compound & symmetry & case & method & remark & maximum zone-center phonon frequency (no LO-TO splitting) [cm^-1] \\
\hline
SrCaAl & P4/nmm, no. 129 & at the lattice parameters of SrCaZn & PET-MAD-S 1.6 (machine-learned potential) & without LO-TO splitting & 218 \\
Li$_2$Sc$_2$Se$_3$Te & C2, no. 5 & - & PET-MAD-S 1.6 (machine-learned potential) & without LO-TO splitting & 311 \\
WPd$_4$ & R-3m, no. 166 & - & PET-OMat-S (machine-learned potential) & without LO-TO splitting & 206 \\
WPdCu & Cmcm, no. 63 & - & r2SCAN & without LO-TO splitting & 235 \\
InSbSe3 & Cmc21 & +3% uniaxial strain along [100], other dimensions held & r2SCAN+D3(BJ) & without LO-TO splitting & 217 \\
InGeSb$_2$ & R-3m, no. 166 & - & PBEsol & without LO-TO splitting & 135 \\
LiMgPtSb & F-43m, no. 216 & - & PBEsol & without LO-TO splitting & 323 \\
In5GaSe3S3 & P3m1 & - & PET-OMAD-S+D3(BJ) (machine-learned potential) & without LO-TO splitting & 289 \\
Hf$_2$NiSi$_2$ & Immm, no. 71 & - & r2SCAN & without LO-TO splitting & 399 \\
MoSnS$_2$Se$_2$ & P-6m2, no. 187 & - & LDA & doubtful: it relaxed to a cell whose proportions differ from the given one's by over 8%; without LO-TO splitting & 439 \\
CsRbSF6 & P3m1 & - & PBEsol & without LO-TO splitting & 576 \\
GeSi$_5$C$_6$ & R3, no. 146 & - & PBEsol & without LO-TO splitting & 834 \\